Calculated properties

* Ga<sub>2</sub>Al<sub>2</sub>AsSb<sub>3</sub> (P-4m2, No. 115), point defect Zn<sub>Ga</sub>, 1 in 8: BEEF-vdW ΔE<sub>sub</sub> 0.4 eV
* Sn<sub>2</sub>GeSi<sub>2</sub> (P-1, No. 2), point defect Bi<sub>Sn</sub> (next to 1 Ge, 2 Si and 1 Sn), 1 in 12: PET-OMat-S (machine-learned potential) ΔE<sub>sub</sub> 0.7 eV
* ZrPdAs (P6<sub>3</sub>/mmc, No. 194), point defect Hf<sub>Zr</sub> (site 1 of 2), 1 in 16: HSE (remark: doubtful: it includes the strain energy of another functional's geometry) ΔE<sub>sub</sub> 0.5 eV
* CaSc<sub>2</sub>O<sub>4</sub> (Cmcm, No. 63), point defect Y<sub>Ca</sub>, 1 in 6: HSE (remark: doubtful: it includes the strain energy of another functional's geometry) ΔE<sub>sub</sub> -0.1 eV
* La<sub>2</sub>Pd<sub>2</sub>In (P4/mbm, No. 127), point defect Ag<sub>Pd</sub>, 1 in 12: HSE ΔE<sub>sub</sub> 1.4 eV
* Hf<sub>5</sub>RuZn<sub>4</sub> (P4/mmm, No. 123), point defect Nb<sub>Hf</sub> (site 1 of 3), 1 in 20: HSE (remark: doubtful: it includes the strain energy of another functional's geometry) ΔE<sub>sub</sub> 0.7 eV
* thortveitite (Sc<sub>2</sub>Si<sub>2</sub>O<sub>7</sub>) (C2/m, No. 12), point defect Ti<sub>Si</sub>, 1 in 8: HSE ΔE<sub>sub</sub> -0.5 eV
* HfWSi (Pnma, No. 62), point defect Co<sub>Si</sub>, 1 in 8: GGA-PBEsol ΔE<sub>sub</sub> 1.8 eV